Calculated properties

CCSD(T)//PBE0-D3(BJ) gives the gas-phase reaction Rh(C5Me5)(chd) + NH3 → Rh(NH2)(chd) + C5Me5H (chd: 1,3-cyclohexadiene) (remark: not checked against measurements) a heat of reaction at 298 K (ΔH, negative if exothermic) of 217.6 kJ/mol. ωB97M-V/SMD//B3LYP-D4 predicts that the GeH(OH)2-SiH3 + H2O2 reaction in water (Ge–Si bond oxidation, cluster model of SiGe) (3 further explicit waters, etchant at 1 mol/L, multistep oxidation) (remark: this method missed its lab check; no saddle was found, so a constrained structure stands in for it) has a third-transition-state electronic energy ΔE measured from the isolated reactants (Si–O bond making) of -18.9 kJ/mol. transition-state theory on r2SCAN+rVV10 gives the reaction O-H* + Ru(acac)3 → O-Ru(acac)2* + Hacac (Ru(acac)3 = tris(acetylacetonato)ruthenium) on amorphous TiO2 with 4.1 OH per nm² (1.46 nm² cell, gas at 10 Pa) (remark: this method missed its lab check on sticking probabilities; a lower, reacted state exists; an upper limit; one patch of a glass that a learned potential made; the saddle covers only part of the step) a common logarithm of the net per-site reaction rate in s⁻¹ at 150 °C, competition from other reactions ignored of -1.6, a common logarithm of the net per-site reaction rate in s⁻¹ at 250 °C, competition from other reactions ignored of -1.7, a common logarithm of the net per-site reaction rate in s⁻¹ at 350 °C, competition from other reactions ignored of -2.1 and a common logarithm of the net per-site reaction rate in s⁻¹ at 450 °C, competition from other reactions ignored of -2.4. DD-RSH-CAM predicts that interstitial Ru in GeAsSe (space group Pnna) (remark: a lower state may be missing; a charge may not be stable; a further charge may be stable; this method missed its lab check) has a maximum stable charge state, q_max of 3 e and a minimum stable charge q_min of -3 e. DFT-r2SCAN predicts that C on Si's site next to Ge on Si's site in β-Si3N4 (space group P63/m) (charge 0, Cs symmetry, local vibrational mode: the highest of 4, mostly of atoms other than the defect's C, in a phonon gap) (remark: its lab check passed, but had no case like this) has a harmonic vibrational frequency of 813 cm-1, a harmonic LVM frequency (defect carbon as ¹³C instead of ¹²C) of 812 cm-1 and a ν̃_harm (¹⁴N → ¹⁵N at an N 1.56 Å from the defect C) of 805 cm-1. r2SCAN ΔSCF gives an O atom (neighbours Ga at 1.86 Å (which has 4 O), In at 2.13 Å (5 O), In at 2.24 Å (5 O), In at 2.25 Å (5 O); 2.49 Å from the defect) at an O vacancy holding two H (charge 0; as two H on metals; the missing O was bonded to 2 In and 1 Ga; nearest metals Ga at 1.7 Å, In at 2.0 Å, In at 2.4 Å, Ga at 3.3 Å and Zn at 3.8 Å) in low-density a-InGaZnO4 (ρ = 4.75 g/cm³) (remark: not checked against measurements; a learned potential made the glass) a core-electron binding energy shift ΔCEBE of O 1s from the O mean in the defect-free film of 0.00 eV. PBE0-D3(BJ) predicts that gaseous Zr(CH3O)(MeCp)2(CH3) has a d_min(Zr-C), centre to ligand of 2.281 angstrom, a longest Zr–C coordination bond length at the Zr centre of 2.57 angstrom, a r(Zr–O) between the central atom and the ligand of 1.94 angstrom, an IAO partial charge of the central Zr atom of 1.34 e and a Bader charge on the central Zr of 2.21 e. ωB97X-D3(BJ) gives gaseous BaMe2 (name: dimethylbarium) a ZPVE of 1.735 eV. B3LYP-D4/C-PCM with no outer waters predicts that [Zr(NCS)(OH)3(H2O)2]⁰(aq) (distorted octahedral, singlet, ligand bound by 1 N; ligand, in any protonation state: thiocyanate) has an O–H bond length for the most positively charged H of 0.971 angstrom, an E_ZPE of 245.0 kJ/mol and a CN of Zr of 6. RPBE predicts that O2 adsorbed on TiN(111), with a full layer of O in the places of the next N, and H on one O in three (coverage 1.08 per nm², intact) (remark: an idealized termination; at best metastable, as a reacted form is lower in r2SCAN+rVV10; a bond of the surface opens) has a min. d(O–Ti), adsorbate O to surface Ti of 1.83 angstrom. PBE0-D3(BJ)//ωB97X-D3(BJ) gives the reaction CH3Cl(g) + e⁻ → CH2Cl⁺(g) + H(g) + 2e⁻ a reaction threshold energy from thermochemistry at 0 K of 12.90 eV. HSE06 on r2SCAN geometries predicts that an In atom (neighbours O at 1.99, 2.04 and 2.10 Å; nearest metal Ga at 2.82 Å; 2.17 Å from the defect) with the most spin in its sphere at an O vacancy (charge +1; the missing O was bonded to 1 In and 2 Ga; nearest metals Ga at 1.5 Å, Ga at 2.1 Å, In at 2.2 Å, Ga at 3.4 Å and Ga at 3.4 Å) in amorphous indium-gallium oxide (1:2 In:Ga) (remark: a learned potential made the glass; this form is never the stable one in HSE06) has a s-orbital spin population in the atom's PAW sphere of 0.067 electrons, an α minus β p-electron population in the atom's PAW sphere of 0.093 electrons and an atomic d spin population ρd within the PAW radius of 0.010 electrons. HSE06 on r2SCAN+rVV10 geometries gives Ba-doped polar orthorhombic HfO2 (Pca2₁) with Ba on 3.12% of cation sites and charge-compensating vacancies on 1.56% of O sites (stress-free, one quasi-random Hf31BaO63 cell, uniform polarization reversal with the polar and spacer layers swapping roles) (remark: another path to the same state is lower) a calculated bandgap (at the transition state) of 5.71 eV. ωB97M-V/SMD//B3LYP-D4 gives the first intermediate in the aqueous cleavage of the Si-O bond of Si(OH)F2-OSi(OH)3 (a cluster model of SiO2) by water (helped by H3PO4) (3 further explicit waters, etchant at 1 mol/L, associative path; at this point: adduct) a Wiberg bond index of the Si–O bond to the leaving group of 0.69, an intrinsic atomic orbital (IAO) charge on the Si center of 2.00 e and a charge of the departing O atom in the intrinsic atomic orbital basis of -1.02 e. CCSD(T)//ωB97X-D3(BJ) predicts that the gas-phase oxygen atom transfer reaction WO2Cl2 + CO → WOCl2 + CO2 (remark: the same calculation in ωB97M-V missed its lab check on activation energies; the saddle lies below the separated products; strong spin-orbit coupling is left out; its basis overbinds saddles with such heavy atoms, so the barrier is probably too low) has a singlet TS enthalpy relative to isolated reactants (T = 298 K) of 118.6 kJ/mol. r2SCAN+rVV10 predicts that SiMe3Cl adsorbed on Ge(100)-(2×1), with one OH and one H on each dimer, and every OH on the same side of the row (coverage 0.78 per nm², intact) (remark: at best metastable, as a reacted form is lower in r2SCAN+rVV10) has a min. d(H···Cl), H-bond with surface O-H as the donor of 2.27 angstrom and a largest change in Si-Cl bond length on adsorption of 0.034 angstrom. harmonic transition-state theory on rev-vdW-DF2 gives Ru(PF2)(PF3)* → Ru(PF3)* + PF2* on Ru(0001) (remark: this method missed its lab check on barriers) a log10 of the forward rate constant in s⁻¹ at 200 °C of 4.9, a log10 of the forward rate constant in s⁻¹ at 300 °C of 6.3 and a log10 of the forward rate constant in s⁻¹ at 400 °C of 7.4. LAK with a full core hole on r2SCAN geometries predicts that an O atom (neighbours Ga at 1.85 Å (which has 4 O), Ga at 1.88 Å (4 O), In at 2.12 Å (5 O); 3.12 Å from the defect) at an O vacancy (charge +2; the missing O was bonded to 1 In and 2 Ga; nearest metals Ga at 2.2 Å, In at 2.6 Å, Ga at 3.0 Å, Zn at 3.4 Å and In at 3.5 Å) in amorphous In-Ga-Zn-O (In:Ga:Zn = 1:3:2) (1 eV broadening, energy scale calibrated to ZnO's measured peak) (remark: such values missed their lab check; a learned potential made the glass; includes a lasting rearrangement of the glass) has an E_onset (O K-edge, σ = 0.25 Mb) of 532.22 eV, an O K-edge XAS centroid (528–548 eV) of 538.79 eV, a X-ray absorption peak energy Ep (O K edge, 1st of 4 peaks) of 535.3 eV, a photon energy of O K-edge absorption peak 2 of 4 of 537.1 eV, an energy position of peak 3 of 4 in the O K-edge absorption spectrum of 539.4 eV and a 4th peak energy in O K-XANES (of 4 peaks) of 544.9 eV. ωB97M-V//ωB97X-D3(BJ) predicts that the gas-phase dissociative electron attachment e⁻ + Si(OH)3(OMe) → Si(OH)3⁻ + OCH3 (remark: not checked against measurements) has a reaction threshold energy from thermochemistry at 0 K of 3.88 eV. ωB97M-V//ωB97X-D3(BJ) predicts that the gas-phase dissociation GaMe3(OMe2)⁺ → GaMe2(OMe2)⁺ + CH3 (remark: not checked against measurements) has a 0 K dissociation energy of 0.40 eV. ωB97X-D3(BJ) predicts that gaseous FeH(CO)⁺ (quintet, cation of: carbonylhydridoiron) has a ZPVE of 0.329 eV. r2SCAN on HSE06 geometries predicts that Si on N's site in wurtzite AlN (space group P63mc) (charge +2, spin 3/2, about C3v symmetry, nucleus: N with 4 Al at 1.84 to 1.91 Å, 3.17 Å from the atom with the most spin, mean of 6 alike) (remark: in a test radical the isotropic part was over 25% off the all-electron value) has an a_iso(¹⁴N) of 3.77 MHz and a nitrogen-14 anisotropic hyperfine parameter (A∥ − a)/2 of 1.31 MHz. scalar-relativistic CCSD(T) gives the isolated neutral Cl–Os diatomic system (lowest electronic state found, spin-unrestricted) (remark: unlike r2SCAN's) a net number of unpaired electrons at 0.9 Å of 1. LAK on r2SCAN geometries gives an In atom (bonded to 5 O and 1 H; to 6 O without the defect; 1.99 Å from the defect) at an O vacancy holding one H (charge +1; as H on metal; the missing O was bonded to 2 In and 2 Zn; nearest metals Zn at 1.8 Å, In at 2.1 Å, In at 2.3 Å, Zn at 2.5 Å and In at 3.1 Å) in amorphous In-Ga-Zn-O (In:Ga:Zn = 1:1:2) (remark: such values missed their lab check, which had only other elements; a learned potential made the glass; the sign means little, as η is near 1) a ¹¹⁵In nuclear quadrupole coupling constant (C_Q) of -136 MHz. optB88-vdW//rev-vdW-DF2 predicts that surface-bound CH2NH on silicon-terminated C54-TiSi2(111) (remark: the same calculation in rev-vdW-DF2 missed its lab check on binding energies) has a harmonic ΔG_ads at 200 °C, 10 Pa of -0.36 eV, a harmonic ΔG_ads at 300 °C, 10 Pa of -0.09 eV and a harmonic ΔG_ads at 400 °C, 10 Pa of 0.18 eV. r2SCAN with spin–orbit coupling gives AgMo6Te6 (space group C2/m, monoclinic) (r2SCAN structure, axes b < c < a) (remark: without dispersion, so weakly bound layers or chains may lie too far apart) a ρ0λ from the directionally averaged conductivity in the constant-mean-free-path approximation of 70.7 ×10⁻¹⁶ Ω m². r2SCAN+rVV10 gives the etch step (*Si)(*SiH)2SiF + F2(g) → (*SiH)2SiF2 + *SiF (F2 breaking the Si-Si back bond) on H-terminated Si(110) (one H per surface Si atom) (1.25 nm² cell) a length of the new Si-F bond in the product (shorter of two) of 1.60 Å and a length of the new Si-F bond in the product (longer of two) of 1.64 Å. r2SCAN on r2SCAN+rVV10 geometries gives a C atom (bonded to 3 H and N; one of 6 alike) of intact adsorbed HfCp(NMe2)3 on pristine copper (111) substrate (coverage 0.67 per nm²) an initial-state Bader charge of C (no core hole) of 0.28 e, a final-state partial charge on C from Bader analysis, including the charge of the core hole of -0.79 e and an extra electrons in the adsorbate's Bader volumes with the core hole relative to the ground state (overestimate of charge transfer) of 0.48. r2SCAN+rVV10//rev-vdW-DF2 predicts that the reaction CH3CH2CH2* → CH3CH2CH* + H* on Mo/N-terminated β-Mo2N(001) (remark: the same calculation in rev-vdW-DF2 missed its lab check) has an energy barrier for the surface reaction from the adsorbed initial state of 0.63 eV. r2SCAN+rVV10 gives polar orthorhombic (Pca21) HfO2 with La on 6.25% of the cation sites and Mo on 3.12% of the cation sites (stress-free, one quasi-random Hf29La2MoO64 cell, uniform polarization reversal with the polar and spacer layers swapping roles) (remark: not checked against measurements; another path to the same state is lower) a barrier height for polarization switching of 75.7 meV per formula unit. HSE06 on r2SCAN geometries gives an O atom (bonded to 2 Ga and 2 Zn; 2.98 Å from the defect) at an O vacancy holding one H (charge -1; as H on metal; the missing O was bonded to 3 Ga; nearest metals Ga at 1.8 Å, Ga at 2.4 Å, Ga at 2.5 Å, Ga at 2.6 Å and Zn at 3.0 Å) in amorphous gallium-zinc oxide (2:1 Ga:Zn) (remark: such values missed their lab check; a learned potential made the glass; metals trap two of the electrons, and in HSE06 such forms are almost never as stable as charge +1) a NQCC C_Q for ¹⁷O of -3.47 MHz. r2SCAN molecular dynamics gives a recoiling Si atom in silicon carbide (SiC) (space group P63mc, hexagonal) (4H polytype, on one of the polytype's inequivalent sites, bonded to 4 C, 192-atom cell at 0 K, kicked along [0 1 -1 0.21], 68° from pointing at a bonded neighbour, on a line that passes 1.7 Å from the Si atom 2.6 Å ahead, one trajectory after a recoil of 24.8 eV) a PKA kinetic energy at t = 38.89 fs of 0.75 eV, a PKA kinetic energy at t = 54.76 fs of 0.07 eV, a PKA kinetic energy at t = 84.01 fs of 0.02 eV, a PKA kinetic energy at t = 123 fs of 0.55 eV, a PKA kinetic energy at t = 184.73 fs of 0.03 eV and a PKA kinetic energy at t = 275.7 fs of 0.02 eV.